A defect pair of substitutional F on the C site and substitutional vanadium on the Si site in 4H-SiC (4H polytype, charge 0, spin 1, on the hexagonal site of Si and the quasi-cubic site of C, about Cs symmetry, nucleus: Si with 4 C at 1.87 to 1.90 Å, 3.16 Å from the atom with the most spin, mean of 2 alike) was studied in DD-PBE0 on HSE06 geometries (remark: the isotropic part lacks core polarization), where its isotropic ²⁹Si hyperfine coupling a equals -9.21 MHz and its axial ²⁹Si hyperfine coupling b (A∥ = a + 2b) equals -0.65 MHz.
An As–S defect pair (AsSi–SO) in low quartz (SiO₂) (charge 0, spin 1/2, about C1 symmetry, nucleus: Si with 4 O at 1.61 to 1.62 Å, 3.96 Å from the atom with the most spin) was studied in PBEsol on HSE06 geometries (remark: the isotropic part lacks core polarization), where its isotropic ²⁹Si hyperfine coupling a equals -14.8 MHz and its axial ²⁹Si hyperfine coupling b (A∥ = a + 2b) equals -0.90 MHz.
Within PBEsol on HSE06 geometries, Ge on Si's site next to interstitial Cu in diamond cubic Si in Fd-3m (charge 0, spin 1/2, about C2v symmetry, nucleus: Si with 4 Si at 2.35 to 2.36 Å, 4.8 Å from the atom with the most spin, mean of 2 alike) (remark: probably depends on the cell's size; the isotropic part lacks core polarization) is found to have an isotropic ²⁹Si hyperfine coupling a of -53.4 MHz and an axial ²⁹Si hyperfine coupling b (A∥ = a + 2b) of -1.60 MHz.
Within PBEsol on HSE06 geometries, substitutional Cr on the Si site (CrSi) in sinoite (Si₂N₂O) (charge +1, spin 1/2, about C1 symmetry, nucleus: Si with 1 O at 1.61 Å and 3 N at 1.70 to 1.77 Å, 3.0 Å from the atom with the most spin) (remark: the isotropic part lacks core polarization) is found to have an isotropic ²⁹Si hyperfine coupling a of -30.5 MHz and an axial ²⁹Si hyperfine coupling b (A∥ = a + 2b) of -2.44 MHz.
A Ge–Hf defect pair (GeSi–HfSi) in beta-Si₃N₄ (charge -1, spin 1/2, about C1 symmetry, nucleus: Si with 4 N at 1.68 to 1.78 Å, 2.89 Å from the atom with the most spin, the lower in isotropic coupling's size of 2 such) was studied in r2SCAN on HSE06 geometries (remark: this charge is never the stable one; the isotropic part lacks core polarization), where its isotropic ²⁹Si hyperfine coupling a equals 0.06 MHz and its axial ²⁹Si hyperfine coupling b (A∥ = a + 2b) equals -6.67 MHz.
Within hybrid DFT (HSE06), F on O's site next to Y on Hf's site in HfSiO4 in I41/amd (charge -1, spin 1/2, about Cs symmetry, nucleus: Si with 4 O at 1.64 to 1.68 Å, 2.89 Å from the atom with the most spin) (remark: this charge is never the stable one; the isotropic part lacks core polarization) is found to have an isotropic ²⁹Si hyperfine coupling a of -25.7 MHz and an axial ²⁹Si hyperfine coupling b (A∥ = a + 2b) of -8.11 MHz.